Computed values

| Formula | Space group | Theory | Remark | Energy of mixing ΔE$_{mix}$ (reference states: CaMg$_2$Zn$_4$ and CaIn$_2$Zn$_4$, both in space group I4/mmm) [meV per atom] |
|---|---|---|---|---|
| tetragonal Ca$_2$Mg$_3$InZn$_8$ | P$\bar{4}$m2 | MS0 | doubtful: it includes the strain energy of another functional's geometry | -30.76 |